First-principles data

gaseous ScCp2(SiH3)⁺, doublet, rearranged, cation of: bis(cyclopentadienyl)(silyl)scandium / ωB97X-D3(BJ) / Sc-C distance (min.) 2.397 angstrom / Sc–Si separation 2.815 angstrom